Calculated properties

STO (SrTiO₃) (space group P2₁/m) (at 600 kelvin) was studied in r2SCAN meta-GGA, where its v_median of heat carriers along the axis of largest κ equals 2.8 km/s and its median lifetime of heat-carrying phonons along the direction of highest thermal conductivity equals 1.6 ps.
Mg4CdS5 (space group P3m1) (at 300 K) was studied in r2SCAN meta-GGA, where its v_median of heat carriers along the axis of largest κ equals 2.1 km/s and its median lifetime of heat-carrying phonons along the direction of highest thermal conductivity equals 14 ps.
Within r2SCAN meta-GGA, Cs2PdC2 (space group P-3m1) (at 300 K) is found to have a v_median of heat carriers along the axis of largest κ of 8.1 km/s and a median lifetime of heat-carrying phonons along the direction of highest thermal conductivity of 2.5 ps.
CrCu₂Se₄ (space group I4̄2m) (at 600 kelvin) was studied in r2SCAN+rVV10, where its v_median of heat carriers along the axis of largest κ equals 1.4 km/s and its median lifetime of heat-carrying phonons along the direction of highest thermal conductivity equals 9.4 ps.
Ga₅Mn₂ (space group P4/mbm) (at 300 kelvin) was studied in r2SCAN meta-GGA, where its v_median of heat carriers along the axis of largest κ equals 1.6 km/s and its median lifetime of heat-carrying phonons along the direction of highest thermal conductivity equals 3.9 ps.
NbO2I (space group Pnma) (at 600 K) was studied in r2SCAN+rVV10, where its v_median of heat carriers along the axis of largest κ equals 2.4 km/s and its median lifetime of heat-carrying phonons along the direction of highest thermal conductivity equals 2.3 ps.
Ga₂Ca₃P₄ (space group Pnnm) (at 300 kelvin) was studied in r2SCAN meta-GGA, where its v_median of heat carriers along the axis of largest κ equals 2.6 km/s and its median lifetime of heat-carrying phonons along the direction of highest thermal conductivity equals 9.2 ps.
Within r2SCAN meta-GGA, Cu3Nb2O8 (space group P-1) (at 300 K) is found to have a v_median of heat carriers along the axis of largest κ of 2.1 km/s and a median lifetime of heat-carrying phonons along the direction of highest thermal conductivity of 4.7 ps.
Within r2SCAN meta-GGA, Ag2MgF8 (space group P21/c) (at 300 K) is found to have a v_median of heat carriers along the axis of largest κ of 1.5 km/s and a median lifetime of heat-carrying phonons along the direction of highest thermal conductivity of 5.5 ps.
quicklime (CaO) (space group P6₃/mmc) (at 600 kelvin) was studied in r2SCAN meta-GGA, where its v_median of heat carriers along the axis of largest κ equals 3.8 km/s and its median lifetime of heat-carrying phonons along the direction of highest thermal conductivity equals 6.8 ps.
ZnErCsTe₃ (space group Cmcm) (at 300 kelvin) was studied in r2SCAN+rVV10, where its v_median of heat carriers along the axis of largest κ equals 1.1 km/s and its median lifetime of heat-carrying phonons along the direction of highest thermal conductivity equals 12 ps.
Ga₂Mg₂Se₂S₃ (space group P3̄m1) (at 300 kelvin) was studied in r2SCAN+rVV10, where its v_median of heat carriers along the axis of largest κ equals 2.2 km/s and its median lifetime of heat-carrying phonons along the direction of highest thermal conductivity equals 19 ps.
Within r2SCAN meta-GGA, UCu₂Sr₂S₅ (space group C2/m) (at 300 kelvin) is found to have a v_median of heat carriers along the axis of largest κ of 1.7 km/s and a median lifetime of heat-carrying phonons along the direction of highest thermal conductivity of 7.9 ps.
Within r2SCAN meta-GGA, beta-PtO2 (space group Pnnm) (at 300 K) is found to have a median speed of the phonons responsible for heat conduction along the hardest heat-flow direction of 2.6 km/s and a median relaxation time of heat-carrying phonons along the lowest-κ direction of 49 ps.
nickel(II) sulfate (NiSO₄) (space group P2₁/m) (at 600 kelvin) was studied in r2SCAN+U+rVV10, where its median speed of the phonons responsible for heat conduction along the hardest heat-flow direction equals 1.7 km/s and its median relaxation time of heat-carrying phonons along the lowest-κ direction equals 6.3 ps.
Within r2SCAN+rVV10, Pa₂N₃Cl (space group C2/m) (at 600 kelvin) is found to have a median speed of the phonons responsible for heat conduction along the hardest heat-flow direction of 1.4 km/s and a median relaxation time of heat-carrying phonons along the lowest-κ direction of 32 ps.